Simulation summary

AlAs [F-43m], under a constant hydrostatic pressure of 4 GPa, in tension along [100], other stresses relaxed, stress and strain counted from the hydrostatic state
functional: DFT-r2SCAN
strain enthalpy at 15% tensile strain: 141.9 meV per atom
strain enthalpy at 17.5% tensile strain: 195.0 meV per atom
strain enthalpy at 20% tensile strain: 256.3 meV per atom
strain enthalpy at 22.5% tensile strain: 325.3 meV per atom
strain enthalpy at 25% tensile strain: 401.5 meV per atom